FeGa3 (P42/mnm); r²SCAN; minimum Fe–Ga interatomic distance 2.33 Å
Cd2Cr3O8 (P-1); r²SCAN+U; average QTAIM charge of Cd 1.40 e; average QTAIM charge of Cr 2.06 e; average QTAIM charge of O -1.12 e
Ti4MoCo5 (P4/mmm, tetragonal); r²SCAN; ρλ product along the least favorable axis 22.2 ×10⁻¹⁶ Ω m²; spin polarization of the current 27 %
C7H4N4S (P2_1/c, monoclinic); r²SCAN+rVV10 shifted to the HSE06 gap; static index of refraction (electronic only) 1.92; optical permittivity ε_opt 3.70; refractive index n (λ = 589 nm) 2.01; Δn (long-wavelength limit) 0.584; birefringence Δn at 589 nm 0.686; Abbe value 13
C3H10BaNO9P3 (P-1, triclinic); r²SCAN+rVV10 shifted to the HSE06 gap; static index of refraction (electronic only) 1.63; optical permittivity ε_opt 2.65; refractive index n (λ = 589 nm) 1.64; Δn (long-wavelength limit) 0.036; birefringence Δn at 589 nm 0.037; Abbe value 74
ordered Zr0.75Ti0.25Au (P4mm, tetragonal); r²SCAN; optical reflectivity R at 450 nm 54 %; optical reflectivity R at 550 nm 54 %; optical reflectivity R at 633 nm 56 %; optical reflectivity R at 650 nm 55 %
MgNi9In2 (R-3m, rhombohedral); r²SCAN; spontaneous magnetization 0.28 T; spin polarization at the Fermi level -55 %
CsK2Au3 (P4/mmm, tetragonal); HSE06; calculated E_g 0.00 eV